When a neutral Sn antisite on the Se site in SnSSe [#74] (24-atom cell) is calculated with r2SCAN, the mean radial displacement of the defect's first coordination shell (positive outward) is 0.004 Å and the largest displacement of a host atom is 0.525 Å.
When a neutral Mo vacancy defect in Ni3Sn-type MoRh3 (24-atom cell) is calculated with PBE, the mean radial displacement of the defect's first coordination shell (positive outward) is 0.001 Å and the largest displacement of a host atom is 0.042 Å.
We ran PBE on a neutral Cu-on-Co antisite in Li4CuCoO4 [P2/m] (40-atom cell) and found that its mean radial displacement of the defect's first coordination shell (positive outward) is 0.100 Å and its largest displacement of a host atom is 0.100 Å.
When a neutral Ge vacancy defect (next to 1 Ge and 3 Si) in ordered Ge0.75Si0.25 [#187] (32-atom cell) is calculated with r2SCAN, the mean radial displacement of the defect's first coordination shell (positive outward) is -0.090 Å and the largest displacement of a host atom is 0.307 Å.
We ran r2SCAN on a neutral Pt antisite on the Al site (next to 6 Al, 3 Cu and 1 Pt) in Pt2CuAl6 [#164] (36-atom cell) and found that its mean radial displacement of the defect's first coordination shell (positive outward) is -0.022 Å and its largest displacement of a host atom is 0.149 Å.
We ran r2SCAN on a neutral Ti antisite on the Ta site in Ta2TiC3 [#71] (30-atom cell) and found that its mean radial displacement of the defect's first coordination shell (positive outward) is -0.012 Å and its largest displacement of a host atom is 0.021 Å.
We ran PBEsol on a neutral Li antisite on the Zn site in half-Heusler LiZnP (24-atom cell) and found that its mean radial displacement of the defect's first coordination shell (positive outward) is 0.029 Å and its largest displacement of a host atom is 0.039 Å.
We ran PBE on a neutral Ga antisite on the Al site (site 2 of 2) in ordered Ga0.5Al0.5As [#1] (36-atom cell) and found that its mean radial displacement of the defect's first coordination shell (positive outward) is 0.013 Å and its largest displacement of a host atom is 0.014 Å.
When a neutral Br antisite on the P site in TiPBr [#156] (27-atom cell) is calculated with PBE+D3(BJ), the mean radial displacement of the defect's first coordination shell (positive outward) is 0.234 Å and the largest displacement of a host atom is 0.249 Å.
When a neutral O vacancy defect (site 2 of 9) in rhombohedral Ca3SiO5 [#160] (27-atom cell) is calculated with PBEsol, the mean radial displacement of the defect's first coordination shell (positive outward) is -0.135 Å and the largest displacement of a host atom is 0.305 Å.
We ran PBEsol on a neutral O vacancy defect (3-fold site) in monoclinic ZnWO4 (24-atom cell) and found that its mean radial displacement of the defect's first coordination shell (positive outward) is -0.206 Å and its largest displacement of a host atom is 0.725 Å.
When a neutral Li vacancy defect in LiCaSb [#129] (under +1% of biaxial strain in the (001) plane (on the ordered crystal's own axes), 24-atom cell) is calculated with PBEsol, the mean radial displacement of the defect's first coordination shell (positive outward) is -0.013 Å and the largest displacement of a host atom is 0.159 Å.